Simulation summary

r2SCAN+rVV10 run on distorted form of the adsorbate-free c-TaN(100) surface, Zr atom (bonded to 4 N, and to N of the surface) of intact adsorbed Zr(NEtMe)4, surface concentration Γ = 0.65 nm⁻² (remark: the thin slab distorts; the surface is metastable, as it has a lower form) finished: shortest Zr–N bond length = 2.11 angstrom, longest Zr–N bond length = 2.33 angstrom, interatomic distance of the Zr-N bond (adsorbate to substrate) = 2.09 angstrom, height h above the top non-H atom of the adsorbate-free slab = 2.1 angstrom